First-principles data

1. B diffusion along the Σ19 (116)[1-10] symmetric tilt grain boundary in bcc W: RPBE (remark: the same calculation in r2SCAN missed its lab check) segregation energy from the W lattice interior, most stable bulk site as reference (negative = stable segregation) -3.75 eV